Calculated properties

B2 CaCd (Pm-3m) by r²SCAN + Boltzmann transport with electron-phonon scattering (remark: this method missed its lab check) → phonon-limited resistivity at 295 K 10.6 μΩ cm, electron mean free path at 295 K, as ρλ over the phonon-limited resistivity 9.96 nm
AlB2-type niobium diboride by RPBE + Boltzmann transport with electron-phonon scattering (remark: the same calculation in r2SCAN missed its lab check) → phonon-limited resistivity at 295 K (along a) 9.91 μΩ cm, phonon-limited resistivity at 295 K (along c) 9.85 μΩ cm, phonon-limited resistivity at 295 K (from the conductivity's mean over directions) 9.89 μΩ cm, electron mean free path at 295 K, as ρλ over the phonon-limited resistivity 6.19 nm
hexagonal rhodium monotelluride (P6_3/mmc, no. 194) by r²SCAN + Boltzmann transport (remark: this method missed its lab check) → phonon-limited resistivity at 295 K (along a) 26.8 μΩ cm, phonon-limited resistivity at 295 K (along c) 21.5 μΩ cm, phonon-limited resistivity at 295 K (averaged over directions) 24.7 μΩ cm
Heusler LiAg2In by RPBE + Boltzmann transport with electron-phonon scattering (remark: the same calculation in r2SCAN missed its lab check) → phonon-limited resistivity at 295 K 8.95 μΩ cm, electron mean free path at 295 K, as ρλ over the phonon-limited resistivity 11.3 nm